{"compound": "bare alpha-Al2O3 (0001)", "system": "surface Al atom (bonded to 3 O, and to N of the adsorbate; 0.4 Å above the adsorbate-free surface's top heavy atom) beside intact adsorbed SiH2(NMe2)2, surface coverage 0.73 nm⁻²", "method": "r²SCAN+rVV10", "remark": "partly dissociated, with a bond stretched by over 18%; a bond of the surface opens", "min. Al-O bond distance [Å]": 1.70, "longest Al-O bond distance [Å]": 1.85, "substrate–adsorbate bond distance d(Al–N) [Å]": 1.87}
{"compound": "Si–N bond cleavage in the silicon oxynitride cluster model Si(OSiH3)2(NH2)-NHSiH3 by H2F3⁻ in aqueous solution", "system": "explicit solvation by 3 further H2O, 1 mol dm⁻³ etchant, by an associative mechanism", "method": "ωB97M-V/C-PCM//B3LYP-D4", "remark": "this method missed its lab check; the change with temperature is unreliable; probably overstates the barrier, as another protonated group would leave first; ωB97M-V's Si-N barriers are far below those from measured etch rates", "decadic logarithm of the Eyring–Polanyi rate per bond in s⁻¹ at 80 °C with etchant at 1 mol dm⁻³": 3.5}
{"compound": "amorphous mixed oxide of indium, gallium and zinc in the atomic proportions 3:1:1", "system": "In atom (with a share of the trapped electrons; neighbours O at 2.15, 2.18, 2.24 and 2.26 Å; nearest metal Zn at 2.68 Å; 3.42 Å from the defect) at interstitial H (charge -1; as a hydroxyl; nearest metals In at 2.3 Å, Zn at 2.3 Å, Zn at 2.6 Å, In at 2.7 Å and In at 2.8 Å)", "method": "HSE06 ΔSCF on r²SCAN geometries", "remark": "not checked against measurements; a learned potential made the glass; it may ionize in a larger cell; metals trap two of the electrons, and in HSE06 such forms are almost never as stable as charge +1; without the cell's charged background, about 0.2 eV higher per unit of positive charge", "In 3d binding energy relative to the average for indium in the defect-free film [eV]": -0.56}
{"compound": "Bi on Ru's site in amorphous Ru80P20", "system": "mean over sites", "method": "PBEsol on r²SCAN geometries", "remark": "not checked against measurements; a learned potential made the glass; some hops end in hardly any well; only 2 sites gave a value; sites were chosen for an easy hop of the host's atom", "migration barrier into a neighboring Ru vacancy [eV]": 0.50}
{"compound": "AlN(10-10) with all outermost Al and N atoms singly capped by F and H respectively", "system": "etch step *Al + *NH2 + HF(g) → *Al-F + NH3(g) (HF turning NH2 into NH3; once the site has reacted with 1 HF), periodic slab with a lateral area of 0.93 nm²", "method": "RPBE//r²SCAN+rVV10", "remark": "not checked against measurements; a higher saddle may lie on the way; the saddle covers only a later part of the step; the saddle covers only part of the step", "backward activation energy E_a,b (adsorbed products as reference) [eV]": 1.48}
{"compound": "interstitial Zn near the a-SiO2/a-InGaZnO4 interface (model 2)", "system": "0.7 Å inside a-SiO2 from interface 1, O coordination number 4 (q = +2) and 4 (q = 0)", "method": "HSE06", "remark": "one site in one model; includes a wider rearrangement of the stack; not converged with the cell's size; this method missed its lab check", "effective U for charge state +1 [eV]": -0.78}
{"compound": "the aqueous oxidation of the Si-Si bond of Si(SiH3)F2-SiH3 (a cluster model of silicon) by HO2⁻", "system": "1 further explicit water, etchant at 1 mol/L, multistep oxidation", "method": "r²SCAN-D4/SMD//B3LYP-D4", "remark": "this method missed its lab check; no saddle was found, so a constrained structure stands in for it; with so few waters the separated reactants lie too high, so the etchant seems too reactive", "activation free energy from the separated reactants to the first transition state (Si–O bond formation) at 25 °C [kJ/mol]": 20.2}
{"compound": "(101) face of alpha-cristobalite SiO2 with 2.4 O-bound trimethylsilyl groups and 2.4 OH groups per square nanometre", "system": "N atom (in a molecule with no bond to the surface; bonded to 2 C and Sn; accepting an H bond from O) of intact adsorbed Sn(NMe2)4, surface coverage 0.61 nm⁻²", "method": "r²SCAN ΔSCF on r²SCAN+rVV10 geometries", "remark": "not checked against measurements; one of several forms of this termination; at best metastable, as a reacted form is lower", "N 1s core-electron binding energy shift (ΔCEBE) relative to N attached to 2 C and one Sn in gaseous Sn(N(CH3)2)4 [eV]": -0.06, "initial-state contribution to ΔE_B(N 1s), referenced to the N site with one Sn and 2 C neighbors in Sn[N(CH3)2]4(g) [eV]": 0.80, "screening part of the nitrogen 1s chemical shift, ref. N bound to 2 C and Sn in gaseous TDMASn [eV]": -0.86}
{"compound": "Al2O3 on SiO2 (both amorphous)", "system": "O atom (bonded to 1 H at 1.05 Å and 2 Al at 1.77 to 1.81 Å; bonded to the added H; 0.6 Å into the amorphous Al2O3 from the interface) at an O vacancy with added H (charge +3; 0.6 Å into the amorphous Al2O3 from the interface) in a stack", "method": "HSE06 ΔSCF", "remark": "atoms' shifts narrowly missed their lab check; one small model of the interface; includes a wider rearrangement of the stack; atoms move off their sites; the passivant doesn't stay bonded at the defect", "ΔBE(O 1s) vs. the interior mean of defect-free amorphous Al2O3 [eV]": 3.55}
{"compound": "HfZrO4", "space_group": "Pc", "system": "C on O's site next to Si on Hf's site, polar orthorhombic phase, Hf and Zr in alternate (001) planes, charge +2, at a 4-fold site of O, C1 symmetry, local vibrational mode: the 3rd highest of 3, shared by the defect's Si and C", "method": "r²SCAN", "remark": "its lab check passed, but had no case like this; may lie within the host's longitudinal optical band", "harmonic isotope shift ν(¹³C) − ν(¹²C) for substitution of the defect C atom [1/cm]": -14.9, "harmonic vibrational frequency shift on substituting ³⁰Si for the defect's ²⁸Si [1/cm]": -3.3, "¹⁶O → ¹⁸O isotope shift of the harmonic frequency for an O atom 1.44 Å from the defect C atom [1/cm]": -13.0}
{"compound": "gaseous OsBr4", "system": "name: osmium tetrabromide", "method": "G0W0@ωB97X-D3(BJ)//ωB97X-D3(BJ)", "remark": "not checked against measurements; a ground state's spin is unsure", "E_B of occupied level 1 (numbered from the HOMO, degenerate levels grouped) [eV]": 8.6, "E_B of occupied level 2 (numbered from the HOMO, degenerate levels grouped) [eV]": 10.8, "E_B of occupied level 3 (numbered from the HOMO, degenerate levels grouped) [eV]": 11.9, "E_B of occupied level 4 (numbered from the HOMO, degenerate levels grouped) [eV]": 13.0, "E_B of occupied level 5 (numbered from the HOMO, degenerate levels grouped) [eV]": 13.3, "E_B of occupied level 6 (numbered from the HOMO, degenerate levels grouped) [eV]": 13.9}
{"compound": "hydroxylated (001) surface of monoclinic HfO2 with 7.6 bridging OH groups per nm²", "system": "N atom (in C8H24N4Ta; bonded to 2 C and Ta, and to Hf of the surface; one of 2 alike) of the adsorbed product of the step O-H* + Ta(NMe2)5 → O-Ta(NMe2)4* + HNMe2, surface coverage 0.95 nm⁻²", "method": "PBEsol ΔSCF on r²SCAN+rVV10 geometries", "remark": "its lab check passed, but had no case like this; the product may have lower forms", "N 1s binding energy (referenced to the vacuum level of the adsorbate-free surface, calibrated to one measured line) [eV]": 402.99}
{"compound": "reaction Ni(CH2CHCH2)(Cp)* → Ni(cyclo[CCHCHCHCH])(CH2CHCH2)* + H* on Ni/Si-terminated NiSi(111) precovered with 2.6 H per nm²", "system": "simulation cell of 1.16 nm² in the surface plane", "method": "harmonic transition-state theory on RPBE//rev-vdW-DF2", "remark": "the layer rearranges into a higher form than its reference, and a lower one may exist; may be too fast, as any rise to the separated fragments isn't counted; the reactant is unbound in this method, so this means little", "base-10 logarithm of the forward reaction rate constant in s⁻¹ at 200 °C": 6.2, "base-10 logarithm of the forward reaction rate constant in s⁻¹ at 300 °C": 7.5, "base-10 logarithm of the forward reaction rate constant in s⁻¹ at 400 °C": 8.4}
{"compound": "gaseous Se(iPr)2", "system": "name: diisopropylselenium", "method": "G0W0@ωB97X-D3(BJ)//ωB97X-D3(BJ)", "E_B of occupied level 13 (numbered from the HOMO, degenerate levels grouped) [eV]": 19.4}
{"compound": "monoclinic ZrO2", "space_group": "P21/c", "system": "Cl on O's site, charge +3, on the O site with 3 Zr at 2.05 to 2.16 Å", "method": "r²SCAN", "remark": "such values missed their lab check; metastable, as the same atoms form a lower defect", "initial-state O 1s core-level binding energy shift relative to the pristine crystal for an atom 4.3 Å from the defect center [eV]": 0.84}
{"compound": "zircon-type HfO4Si", "system": "Si_Hf-N_O pair, spin-1/2 center with charge 0, near-Cs symmetry", "method": "r²SCAN on HSE06 geometries", "combined contribution of all hafnium atoms to the net spin magnetisation [electrons]": -0.01, "combined contribution of all nitrogen atoms to the net spin magnetisation [electrons]": 0.88, "combined contribution of all oxygen atoms to the net spin magnetisation [electrons]": 0.14, "combined contribution of all silicon atoms to the net spin magnetisation [electrons]": -0.01}
{"compound": "first activated complex in the wet etching of the Hf-N bond of Hf(OH)3-NHHf(OH)3, a cluster for the oxidised surface of a Hf nitride, by H3PO4 in water", "system": "3 further explicit waters, etchant at 1 mol/L, a path on which the metal first binds the new group; at this point: Hf-O forms", "method": "B3LYP-D4/C-PCM", "imaginary frequency magnitude [1/cm]": 60}
{"compound": "rock-salt-structured SrO with Sr-site Ba substitution (1 in 16 f.u.)", "system": "relaxed to zero stress", "method": "r²SCAN+rVV10", "remark": "not checked against measurements", "total energy minus that of 0.937 rock-salt SrO + 0.063 rock-salt BaO [meV per formula unit]": 15.3}
{"compound": "aqueous oxidation of the Si-Si bond of SiH2(NH2)-SiH3 (a cluster model of silicon-rich nitride) by HO2⁻", "system": "3 additional explicit water molecules, 1 M etchant, stepwise oxidation", "method": "PBE0-D3(BJ)/SMD//B3LYP-D4", "remark": "this method missed its lab check", "Gibbs free energy of the reactant complex relative to the separated reactants at 25 °C [kJ/mol]": 12.4, "activation free energy from the separated reactants to the first transition state (Si–O bond formation) at 25 °C [kJ/mol]": 30.8, "free energy ΔG of the first reaction intermediate (scissile bond intact) relative to the separate reactants at 25 °C [kJ/mol]": 20.7, "G(TS2) − G(separated reactants), Si–O forming, Si–O breaking, 25 °C [kJ/mol]": 40.9, "relative free energy at 25 °C of the adduct formed as the second intermediate, with the sum of the isolated reactants set to zero [kJ/mol]": 9.0, "Gibbs energy of the third transition state relative to the separated reactants (Si-O forms, Si-Si breaks and O-O breaks, 25 °C) [kJ/mol]": 28.4}
{"compound": "bare MgO(100)", "system": "reaction Mg* + 2 CH3SH(g) → Mg vacancy holding 2 H + Mg(SCH3)2(g) at a top Mg atom (originally bonded to 5 O), 1.41 nm² cell", "method": "r²SCAN+rVV10", "remark": "this method missed its lab check on which materials etch", "total reaction energy per atom removed [eV]": 2.90}
{"compound": "diamond cubic Si", "space_group": "Fd-3m", "system": "Zn on Si's site next to interstitial Ni, charge 0, spin 1, about C3v symmetry", "method": "DD-PBE0 on HSE06 geometries", "remark": "the ground state is unsure", "combined contribution of all nickel atoms to the net spin magnetisation [electrons]": 0.61, "combined contribution of all silicon atoms to the net spin magnetisation [electrons]": 1.21, "combined contribution of all zinc atoms to the net spin magnetisation [electrons]": 0.17}
{"compound": "alpha-quartz GeO2", "space_group": "P3121", "system": "N_O-Al_Ge pair, charge 0, spin 1, about C1 symmetry, nucleus: O with 2 Ge at 1.73 to 1.74 Å, 2.68 Å from the atom with the most spin", "method": "r²SCAN on HSE06 geometries", "¹⁷O quadrupole coupling constant [MHz]": -7.19, "Voronoi spin population of the atom [electrons]": 0.032}
{"compound": "3C-SiC (F-43m) containing 3.0×10²¹ cm⁻³ of substitutional Se_C (6.25% of the C sublattice)", "system": "neutral dopants in a periodic supercell, undoped r2SCAN lattice parameters, without SOC", "method": "LAK on r²SCAN geometries", "remark": "not checked against measurements", "zone-folding-corrected Fermi velocity ratio v_F(doped)/v_F(undoped band)": 1.04, "unfolded spectral weight at the Fermi wave vector k_F [%]": 71, "Se contribution to the band at the Fermi level [%]": 5.3, "contribution of the replaced host atom to the band at the Fermi surface before doping [%]": 1.3}
{"compound": "a bilayer of PtSSe (Se-Pt-S from the bottom) on GaS sliding from AbbA BaC to AbbA CbA stacking", "system": "sites lettered from the bottom, anions in capitals, strained to a common lattice", "method": "LDA", "remark": "not checked against measurements; the LDA lacks long-range dispersion", "interlayer binding energy (in AbbA BaC stacking) [meV/Å²]": 9.38}
{"compound": "cyclo[CH2CH2CH2CH2CH2CH2] adsorbed on Si/Ti-terminated C54-TiSi2(131) (axes a < b < c)", "method": "detailed balance with unit sticking on optB88-vdW//rev-vdW-DF2", "remark": "the same calculation in rev-vdW-DF2 missed its lab check on binding energies", "log10(k_des/s⁻¹) at 200 °C": 6.9, "log10(k_des/s⁻¹) at 300 °C": 8.4, "log10(k_des/s⁻¹) at 400 °C": 9.4}
{"compound": "orthorhombic MoN", "space_group": "Pnma", "system": "Y_Mo center", "method": "RPBE on r²SCAN geometries", "remark": "not checked against measurements; the perfect host can distort, which makes this less sure", "defect formation energy of dissolved Y, chemical potentials fixed by bulk Y and bulk Mo [eV]": -0.86}
{"compound": "gadolinium-doped HfO2 in the polar Pca2_1 phase, Gd on 6.25% of cation sites with compensating V_O on 1.56% of O sites", "system": "uniform cation-plane-crossing switching path through Pbcm (oxygen crosses), (111) film, ε_biax = +2%, one quasirandom Hf30Gd2O63 cell", "method": "LDA", "remark": "the same calculation in r2SCAN+rVV10 missed its lab check; real films switch at far lower fields", "intrinsic switching field from the maximum slope of the energy path, forward [MV/cm]": 20.8, "theoretical intrinsic coercivity from the steepest slope of the polarization-reversal path, backward [MV/cm]": 19.8}
{"compound": "C_O in the Ti3AlC(001)–m-HfO2(001)–Ti3AlC(001) capacitor stack", "system": "3-fold Hf-coordinated site in m-HfO2, 9.2 Å from the electrode's outermost plane at interface 1, 7.5×10¹³ cm⁻²", "method": "r²SCAN", "remark": "one site in one model; includes a wider rearrangement of the stack; a lone defect's would differ; far spins add noise; not checked against measurements", "energy to form the defect with electrons exchanged at the electrode Fermi level and atoms with graphite and free O2 molecules [eV]": 6.26}
{"compound": "Ga3AlP4", "space_group": "P-43m", "system": "Ir on Ga's site, an ordered alloy", "method": "DD-RSH-CAM", "remark": "a lower state may be missing", "ZPL (e⁻ capture at q = +1) [eV]": 1.62, "lattice relaxation energy for electron capture by the +1 charge state [eV]": 0.25, "⟨ħω⟩ (e⁻ capture, initial q = +1) [meV]": 29, "lower limit on the Huang–Rhys factor for electron capture by a center of charge +1": 8.5, "classical electron capture barrier ΔE_b (initial charge +1) [eV]": 1.91, "PL peak position for radiative electron capture by the +1 charge state [eV]": 1.37}
{"compound": "gas-phase protolysis MoH2(EtCp)2 + HI → MoH2(EtCp)I + EtCpH", "system": "EtCpH: 1-ethylcyclopentadiene", "method": "ωB97M-V//ωB97X-D3(BJ)", "remark": "this method missed its lab check on activation energies", "enthalpy of the singlet transition state relative to the separated reactants at 298 K [kJ/mol]": 179.2}
{"compound": "amorphous In-Ga-O with In:Ga = 1:1", "system": "In atom (bonded to 5 O; 3.63 Å from the defect) at interstitial H (charge +1; as a hydroxyl; nearest metals Ga at 2.4 Å, In at 2.6 Å, In at 2.6 Å, In at 2.7 Å and In at 2.9 Å)", "method": "HSE06 on r²SCAN geometries", "remark": "such values missed their lab check, which had only other elements; a learned potential made the glass", "quadrupole coupling constant C_Q of ¹¹⁵In [MHz]": -175}
{"compound": "aqueous cleavage of the Si-O bond of SiF3-OAl(OH)3⁻ (a cluster model of a silicate of Al) by acid hydrolysis with H3O⁺", "system": "explicit solvation by 3 further H2O, 1 mol dm⁻³ etchant, by an associative mechanism", "method": "ωB97M-V/C-PCM//B3LYP-D4", "remark": "this method missed its lab check; includes the metal's uptake of water; the metal may hold too few waters; forms with a further bridge, which can be much lower, were left out", "free energy of the product complex with respect to the isolated reactants at 25 °C [kJ/mol]": 4.5}